Calculated properties

compound & case & method & remark & result \\
\hline
amorphous Al$_{2}$O$_{3}$ film surface with an areal OH density of 7.2/nm² & reaction O-H* + Mo(MeCp)(CO)2(NO) → O-Mo(CO)2(NO)* + MeCpH (Mo(MeCp)(CO)2(NO) = dicarbonyl(methylcyclopentadienyl)(nitrosyl)molybdenum) at a full inhibitor layer of aniline (bound by aniline + OH* → C6H6N* + H2O; 4.5 per nm²), less one molecule per cell,, 1.11 nm² surface unit cell & ωB97M-V//r2SCAN+rVV10 & not checked against measurements; from a constrained structure, not a true saddle; one patch of a glass that a learned potential made; the slab has a lower form & E$_{TS}$ − E(separated reactants) 4.04 eV; activation energy E$_{a}$ referenced to the adsorbed state 4.76 eV; increase in TS energy caused by the inhibitor, relative to the uninhibited surface, each at its best site 3.42 eV \\
pristine W(110) & reaction [C5H7O2]* + Hf(OtBu)4 → OtBu* + [C5H7O2]Hf(OtBu)3* (Hf(OtBu)4 = tetrakis(tert-butoxo)hafnium) at a full inhibitor layer of acetylacetone (enol) (bound by Hacac → C5H7O2* + ½ H2; 2.7 per nm²), 1.48 nm² surface unit cell & r2SCAN+rVV10 & not checked against measurements; from a constrained structure, not a true saddle & E$_{TS}$ − E(separated reactants) 4.70 eV; activation energy E$_{a}$ referenced to the adsorbed state 5.58 eV \\